Task: estimate the PBEsol result for a (100)-oriented surface of TaIrO4 in C2/m, #12 (d_slab = 5.9 Å).
Answer: surface energy 0.98 J m⁻²

Q: What does PET-OMat-S (machine-learned potential) give for the (100) surface of CeIr2Sn2 in P4/nmm (8.8 Å film)?
A: The surface energy is 0.70 J m⁻².

Task: estimate the r²SCAN result for a (100)-oriented surface of PdAg5 in Cmmm, #65 (d_slab = 4.0 Å).
Answer: surface energy 1.14 J m⁻²

Task: estimate the r²SCAN result for a (100)-oriented surface of RbMgSb in P4/nmm, #129 (d_slab = 21.8 Å).
Answer: surface energy 0.45 J m⁻²